Compound, Space group, Theory, Debye characteristic temperature from elastic data [K]
Mg3ZnO4, "P4/mmm, #123", rigid-ion Morse (force field), 754.0